Calculated properties

Within DFT (PBEsol), Ca6CrSO7 (F-43m) is found to have a mean atomic volume of 14.8 Å³/atom. tetragonal La3AuN3 (P4/mmm) was studied in DFT (PBEsol), where its mean atomic volume equals 17.9 Å³/atom.